Computed values

Compound & Space group & Functional & Result \\
\hline
C17H15CdNO6 & C2/c & r2SCAN+rVV10 & electrons per atom (filled shells, C 2p) 2.7; band centre from the valence band top (filled shells, C 2p) -4.80 eV; electrons per atom (filled shells, O 2p) 4.7; band centre from the valence band top (filled shells, O 2p) -2.97 eV \\
tetragonal BaCoGa & P4/nmm & r2SCAN+rVV10 & electrons per atom (filled shells, Ga 4p) 2.8; band centre from the valence band top (filled shells, Ga 4p) -2.02 eV \\
RbCuI2Cl6 & P-1 & r2SCAN+rVV10 & electrons per atom (filled shells, Rb 4p) 6.0; band centre from the valence band top (filled shells, Rb 4p) -9.63 eV; electrons per atom (filled shells, Cu 3d) 9.3; band centre from the valence band top (filled shells, Cu 3d) -2.88 eV; electrons per atom (filled shells, I 5p) 4.7; band centre from the valence band top (filled shells, I 5p) -1.80 eV \\
La5MgGa4 & P4/mmm & r²SCAN & electrons per atom (filled shells, Ga 4p) 1.9; band centre from the Fermi level (filled shells, Ga 4p) -1.45 eV \\
cubic Sc$_{6}$In$_{2}$N & Fm-3m & r²SCAN & electrons per atom (filled shells, N 2p) 4.2; band centre from the Fermi level (filled shells, N 2p) -4.83 eV \\
trigonal InGaSiF$_{6}$ & P3m1 & r²SCAN & electrons per atom (filled shells, In 5s) 1.9; band centre from the valence band top (filled shells, In 5s) -0.52 eV; electrons per atom (filled shells, In 5p) 0.4; band centre from the valence band top (filled shells, In 5p) -4.23 eV; electrons per atom (filled shells, Ga 4s) 1.8; band centre from the valence band top (filled shells, Ga 4s) -1.60 eV \\
monoclinic C$_{5}$H$_{6}$N$_{4}$OS & C2/c & r2SCAN+rVV10 & electrons per atom (filled shells, C 2p) 2.3; band centre from the valence band top (filled shells, C 2p) -6.05 eV; electrons per atom (filled shells, H 1s) 0.5; band centre from the valence band top (filled shells, H 1s) -7.45 eV; electrons per atom (filled shells, O 2p) 5.0; band centre from the valence band top (filled shells, O 2p) -4.41 eV \\
monoclinic C$_{13}$H$_{16}$N$_{2}$O$_{9}$ & P2$_{1}$ & r2SCAN+rVV10 & electrons per atom (filled shells, C 2p) 2.4; band centre from the valence band top (filled shells, C 2p) -5.34 eV; electrons per atom (filled shells, H 1s) 0.6; band centre from the valence band top (filled shells, H 1s) -5.42 eV; electrons per atom (filled shells, O 2p) 4.6; band centre from the valence band top (filled shells, O 2p) -3.52 eV \\
triclinic C$_{16}$H$_{15}$NO$_{3}$S & P-1 & r2SCAN+rVV10 & electrons per atom (filled shells, N 2p) 3.3; band centre from the valence band top (filled shells, N 2p) -5.83 eV; electrons per atom (filled shells, S 3p) 1.5; band centre from the valence band top (filled shells, S 3p) -8.12 eV \\
triclinic Mg$_{7}$Ir$_{2}$Au$_{2}$ & P-1 & r²SCAN & electrons per atom (filled shells, Ir 5d) 8.6; band centre from the Fermi level (filled shells, Ir 5d) -2.58 eV; electrons per atom (filled shells, Au 5d) 9.8; band centre from the Fermi level (filled shells, Au 5d) -5.12 eV \\
hexagonal Mn$_{2}$Fe & P-62m & r²SCAN & electrons per atom (filled shells, Mn 3d) 5.7; band centre from the Fermi level (filled shells, Mn 3d) -2.13 eV; electrons per atom (filled shells, Fe 3d) 6.8; band centre from the Fermi level (filled shells, Fe 3d) -2.27 eV \\
orthorhombic Ba$_{2}$YbCu$_{3}$O$_{7}$ & Pmmm & r²SCAN & electrons per atom (filled shells, Cu 3d) 9.2; band centre from the Fermi level (filled shells, Cu 3d) -2.79 eV; electrons per atom (filled shells, O 2p) 5.1; band centre from the Fermi level (filled shells, O 2p) -2.76 eV \\